Simulation summary

Compound  Space group  Case  measured  Theory  Remark  Result
PtAu$_{4}$Cu$_{5}$ (101) surface  P4/mmm  11.0 Å thick layer  -  DFT-HSE06  doubtful  WF 4.82 eV
IrPt$_{2}$Sn$_{4}$ (11$\bar{2}$0) surface  R$\bar{3}$m  10.6 Å thick layer  -  DFT-HSE06  -  average DOS within approximately ±0.2 eV of the Fermi level 0.370 states/eV per atom
BaMg$_{2}$FeH$_{8}$ (10$\bar{1}$0) surface  P$\bar{3}$m1  7.8 Å thick layer  -  DFT-r2SCAN  -  surface energy σ 0.51 J m⁻²
ordered Fe$_{3}$Al$_{0.25}$Ga$_{0.75}$  Imm2  -  -  PET-OMat-S (machine-learned potential)  -  Hill-averaged shear modulus G$_{H}$ 53.14 GPa; Young's modulus E in the Hill approximation 138.6 GPa; Γ-point frequency of the computational cell's topmost phonon branch 344.7 cm-1; alloy formation enthalpy from the P63/mmc parent compounds Fe$_{3}$Ga and Fe$_{3}$Al 1.199 meV per atom; Hill-averaged Poisson ratio 0.304; speed of sound (longitudinal, polycrystalline) 4.944 km/s
ordered GaP$_{0.75}$Sb$_{0.25}$ (010) surface  Cm  4.0 Å thick layer  -  DFT-HSE06  -  computed direct band gap 2.529 eV
Ir$_{6}$SnGe$_{2}$B$_{6}$  Fmmm  -  -  PET-OMAD-S (machine-learned potential)  -  ΔH$_{f}$ -0.13 eV atom⁻¹
PtIn$_{5}$ (100) surface  I4/mcm  10.5 Å thick layer  -  DFT-HSE06  doubtful: it includes the strain energy of another functional's geometry  surface energy σ 0.59 J m⁻²
uranium diarsenide (UAs$_{2}$)  P4/nmm  -  a = 3.962, c = 8.134 Å  DFT-PBEsol  -  length of lattice vector a 3.909 Å; unit-cell parameter c 7.918 Å; density ρ 10.64 g/cc; nearest-neighbor distance averaged over all atoms 2.803 Å; smallest interatomic separation 2.764 Å
Mg$_{4}$CuO$_{5}$  I4/mmm  Au on the Cu site, substituted fraction x = 1/5  -  PBEsol+DMFT  -  largest long-lived d-shell local moment in the paramagnetic state 0.909 μ_B; largest instantaneous d-electron local moment 0.979 μ_B
AlB2-type TaB2  P6/mmm  (10-11) surface, 8.3 Å film  bulk TaB2 (P6/mmm): band gap = 0 eV (metallic, no gap)  HISS  -  computed band gap E$_{g}$ 0.00 eV
WZ indium monoarsenide  -  Hg on the In site, substituted fraction x = 1/18  -  DFT-r2SCAN  -  length of lattice vector a 4.306 Å; unit-cell parameter c 7.082 Å; average distance from the dopant site to its 4 nearest neighbors 2.639 Å; change in cell volume per atom -0.146 %
RuIn$_{3}$  -  (100) thin film, thickness ~7 Å, Ga replacing the outermost In atoms  -  HSEsol+SOC  doubtful: this k-mesh is coarse for a metal  WF 3.96 eV
Hf$_{2}$CrSi$_{2}$ (100) surface  P4/mbm  9.6 Å thick layer  -  DFT-r2SCAN  doubtful: it includes the strain energy of another functional's geometry  surface energy σ 2.21 J m⁻²
Ir$_{3}$Pt  C2/m  Ag on the Pt site, substituted fraction x = 1/9  -  DFT-r2SCAN  -  energy of substitution 0.66 eV
HfWSi  Pnma  -  -  DFT (LDA)  -  average DOS within approximately ±0.4 eV of the Fermi level 0.405 states/eV per atom
Ga$_{2}$BN$_{2}$P (100) surface  Imm2  6.4 Å thick layer  -  DFT-PBEsol  -  EA 3.72 eV
WAlO4  Cmmm  -  -  DFT-PBEsol  -  average DOS within approximately ±0.2 eV of the Fermi level 0.206 states/eV per atom
Cs2K3CuBi2  R3m  -  -  PBEsol+D3(BJ)  -  alloy formation enthalpy from the R$\bar{3}$m parent compounds Cs$_{5}$CuBi$_{2}$ and K$_{5}$CuBi$_{2}$ -18.21 meV per atom
Ti$_{3}$Se$_{2}$  I4/mmm  Cl on the Se site, substituted fraction x = 1/10  -  rVV10  -  average DOS within approximately ±0.4 eV of the Fermi level 0.666 states/eV per atom
Mg$_{2}$Pt$_{3}$Ga$_{2}$  R$\bar{3}$m  neutral Pt antisite on the Mg site, 28-atom cell, μ$_{i}$ = μ$_{i}$(pure element)  -  r2SCAN+rVV10+SOC  doubtful: it includes the strain energy of another functional's geometry  energy of formation 1.43 eV
MnPt$_{2}$Se$_{6}$  -  neutral Se antisite on the Pt site in a sheet, 27-atom cell, μ$_{i}$ = μ$_{i}$(pure element)  -  DFT-PBEsol  -  energy of formation 1.42 eV
zinc carbodiimide (ZnCN$_{2}$)  R$\bar{3}$m  (11$\bar{2}$0) surface plane, 9.7 Å thick layer  -  mBEEF  -  EA 3.40 eV
TiNb$_{2}$Mn$_{3}$ (110) surface  P4/mmm  6.4 Å thick layer  -  DFT-PBEsol  -  surface energy σ 2.88 J m⁻²
Rh$_{4}$InSe$_{8}$ (001) surface  F$\bar{4}$3m  10.5 Å thick layer  -  r2SCAN+D3(BJ)-ATM  -  surface energy σ 0.50 J m⁻²